Computed values

A surface O atom (bonded to H and Si, and to Hf of the adsorbate; level with the adsorbate-free surface's top heavy atom) beside the adsorbed product of the step O-Hf(NEtMe)3* + O3 → O-Hf(NEtMe)2(NMeCHMe-OOOH)* (earlier: Hf(NEtMe)4 binds at O-H and loses NEtMe as HNEtMe) on α-cristobalite SiO₂(101) with 4.9 Q³ silanols/nm² (adsorption density 0.61 nm⁻²) was studied in r2SCAN+rVV10 (remark: the product may have lower forms), where its oxygen–hydrogen bond length equals 0.97 angstrom, its oxygen–silicon bond length equals 1.65 angstrom and its d(O–Hf_ads) equals 2.49 angstrom.